Computed values

Crystal  Symmetry  System  Method  Remark  Defect formation energy [eV]
In2Ag9Au  P4/mmm, #123  neutral Au_{In} defect, relative to the pure elements, supercell of 24 atoms  r2SCAN+D3(BJ)  doubtful: it includes the strain energy of another functional's geometry  -0.02
Zr2Hf2C3  R3m, #160  neutral V_{C} defect (site 3 of 3), relative to the pure elements, supercell of 28 atoms  PET-MAD-S 1.6 (machine-learned potential)  -  1.86
WReO6  P4/mmm  neutral Re vacancy, 32-atom cell, from the pure elements  PET-OMAD-S (machine-learned potential)  -  12.71
Cu2CdSnTe4  I-42m  neutral Cd vacancy, 32-atom cell, from the pure elements  DFT (r2SCAN)  -  1.68
2H-tungsten disulfide  P6_3/mmc, #194  neutral Cu_{i} defect, 24-site supercell, μ_W at the W-rich limit  rev-vdW-DF2  -  1.76
ZrHf3C4  Pmmm, #47  neutral V_{Hf} defect (site 1 of 2), relative to the pure elements, supercell of 32 atoms  DFT (PBE)  -  8.94
MoWSe4  -  neutral V_{W} defect in a sheet, relative to the pure elements, supercell of 36 atoms  DFT (PBEsol)  -  5.87
Mg2SnSiN4  I-4  neutral N vacancy, 32-atom cell, from the pure elements  DFT (LDA)  doubtful: it includes the strain energy of another functional's geometry  4.04
SrTiO3 (strontium titanate)  Amm2, #38  neutral V_{O} defect (site 1 of 2), relative to the pure elements, supercell of 40 atoms  SevenNet-l3i5 (machine-learned potential)  -  4.93
α-quartz GeO2  P3221  neutral O vacancy, 27-atom cell, O-rich  DFT (PBEsol)  -  3.14
Ti4ZrN5  R-3m, #166  neutral V_{Zr} defect, relative to the pure elements, supercell of 40 atoms  DFT (r2SCAN)  doubtful: it includes the strain energy of another functional's geometry  1.96
orthorhombic lead chloride  -  neutral V_{Pb} defect, 24-site supercell, μ_Cl at the Cl-rich limit  r2SCAN+rVV10  doubtful: it includes the strain energy of another functional's geometry  0.62
TiSi3O8  C2/m, #12  neutral H_{i} defect, relative to the pure elements, supercell of 36 atoms  DFT (PBE)  -  0.93
Pb8SSe3Te4  C2/m, #12  neutral V_{Te} defect (site 1 of 2), relative to the pure elements, supercell of 32 atoms  PET-OMat-S (machine-learned potential)  -  1.98
MoTaS4  P-6m2  neutral Mo vacancy, 24-atom cell, from the pure elements  PET-MAD-S 1.6 (machine-learned potential)  doubtful: it includes the strain energy of another functional's geometry  6.49
GeBi2Te4  -  neutral Ge-on-Bi antisite (site 1 of 2) in a sheet, 28-atom cell, from the pure elements  DFT (LDA)  doubtful: it includes the strain energy of another functional's geometry  0.39